Computed values

Within RPBE, CrMoAl₈ (space group C2/m) is found to have a density of states within about 0.2 eV of the Fermi level of 0.382 states/eV per atom, a spin polarisation near the Fermi level of -2.72 % and a largest spin moment on one atom of 0.727 μB.